First-principles data

Calculations on CuNa2NiO4 (space group #10) with PET-OMat-S (machine-learned potential) (remark: without LO-TO splitting) yield a highest zone-center phonon of 472 cm-1. With PET-OMAD-S (machine-learned potential), we obtain for BeHgPbSe4 (space group I-4) (remark: without LO-TO splitting) a highest zone-center phonon of 493 cm-1. Calculations on Al6W2Nb (space group #21) with PET-MAD-S 1.6 (machine-learned potential) (remark: without LO-TO splitting) yield a highest zone-center phonon of 374 cm-1. With SevenNet-l3i5 (machine-learned potential), we obtain for CoCu2Sc (space group #123) (remark: without LO-TO splitting) a highest zone-center phonon of 257 cm-1.